Calculated properties

Q: What does r²SCAN with HSE06 band edges give for H in an interstitial position in monocalcium aluminate (P2_1/c) (in the growth regime where the defect forms most readily)?
A: The formation energy with Fermi level in mid gap is 0.94 eV.

Q: What does r2SCAN meta-GGA give for a (101)-oriented surface of GaPdHo (Pnma) (HoPd termination above Ho)?
A: The surface energy is 1.21 J/m².

Q: What does r2SCAN meta-GGA give for the (10-1) surface of LaZnB5O10 (P21/c) (ending in O over B (out of BO2), 2 O (out of BO2) and O)?
A: The outer atoms move out from slab middle (O) is -0.20 Å.

Q: What does HSE06 hybrid DFT give for a Te-site vacancy in Hg3TeS2 (Cc) (remark: further charges may be stable)?
A: The transition level above valence band (+2/+1) is 0.11 eV, the transition level below conduction band (+2/+1) is 0.01 eV, the transition level above valence band (+1/0) is 0.12 eV and the transition level below conduction band (+1/0) is 0.00 eV.